α-quartz SiO2 (space group P3221), F on O's site next to P on Si's site, charge -1, spin 1/2, about C1 symmetry, nucleus: O with 2 Si at 1.59 to 1.71 Å, 2.98 Å from the atom with the most spin
functional: r2SCAN on HSE06 geometries
remark: this charge is never the stable one; in a test radical the isotropic part was over 25% off the all-electron value
a_iso(¹⁷O): -58.9 MHz
¹⁷O axial hyperfine parameter b with A∥ = a + 2b: -3.16 MHz

HfO2 (space group Pca21), vacancy of Hf, charge -1, spin 1/2, about C1 symmetry, nucleus: O with 1 O at 1.32 Å and 1 Hf at 2.40 Å, part of the defect and with the most spin
functional: PBEsol on HSE06 geometries
remark: the state is in doubt; the electron may be partly the host's own
a_iso(¹⁷O): -25.8 MHz
¹⁷O axial hyperfine parameter b with A∥ = a + 2b: -89.9 MHz
eQV_zz/h at the ¹⁷O nucleus: 15.3 MHz
Voronoi spin population of the atom: 0.538 electrons